Computed values

crystal  system  method  remark  result
clean (110) surface of molybdenum  H2 adsorbed, 1.12 nm² cell  r2SCAN+rVV10  -  shortest distance from the molecule's H to the surface's Mo 1.88 angstrom; largest relative increase in intramolecular H–H bond length on adsorption 17 %; net QTAIM (Bader) charge of the adsorbed species -0.17 e
methylated a-SiO$_2$ (SiOCH model, 2.8 Si-CH$_3$/nm², 1.4 OH/nm²) after the reaction O-H* + MoOF$_4$ → O-MoOF$_3$* + HF  H2 adsorbed, 1.45 nm² cell  r2SCAN+rVV10  one patch of a glass that a learned potential made; the reference surface relaxed to a lower form; the slab may have a lower form  shortest distance from the molecule's H to the surface's Mo 2.74 angstrom; net QTAIM (Bader) charge of the adsorbed species 0.02 e